Q: What does r2SCAN+rVV10 give for rhombohedral tantalum diselenide (space group No. 166)?
A: The net magnetic moment μ is 0.00 μ_B/atom.

Q: What does r²SCAN give for Ru2ZrSn (space group Fm-3m)?
A: The net magnetic moment μ is 0.00 μ_B/atom.

Q: What does r²SCAN give for K3Hf6N8 (space group P-31m)?
A: The net magnetic moment μ is 0.00 μ_B/atom.

Task: estimate the r2SCAN+rVV10 result for RbSn2CN3H6Br6 (space group R3).
Answer: net magnetic moment μ 0.00 μ_B/atom